Q: What does harmonic transition-state theory on optB88-vdW//rev-vdW-DF2 give for the elementary step CH2CO* + * → CH2C* + O* on Ru(10-15) (remark: the same calculation in rev-vdW-DF2 missed its lab check on barriers)?
A: The log10 of the forward rate constant in s⁻¹ at 200 °C is 8.9, the log10 of the forward rate constant in s⁻¹ at 300 °C is 9.7, the log10 of the forward rate constant in s⁻¹ at 400 °C is 10.2, the base-10 logarithm of the per-site reverse rate constant in s⁻¹ at 300 °C and unit coverages is -0.7 and the log10 of the reaction probability per incident gas molecule at 300 °C is 0.0.